{"compound": "monoclinic NiPt2Se6", "space_group": "C2/m, #12", "method": "r2SCAN+rVV10", "Im ε_inter at ħω = 0.5 eV": 4.5, "Im ε_inter at ħω = 0.75 eV": 9.0, "Im ε_inter at ħω = 1 eV": 12, "Im ε_inter at ħω = 1.25 eV": 17, "Im ε_inter at ħω = 1.5 eV": 18, "Im ε_inter at ħω = 2 eV": 18}
{"compound": "tetragonal Hf8Bi", "space_group": "I4/mmm, #139", "method": "r2SCAN meta-GGA", "Im ε_inter at ħω = 0.5 eV": 59, "Im ε_inter at ħω = 0.75 eV": 47, "Im ε_inter at ħω = 1 eV": 41, "Im ε_inter at ħω = 1.25 eV": 38, "Im ε_inter at ħω = 1.5 eV": 31, "Im ε_inter at ħω = 2 eV": 19}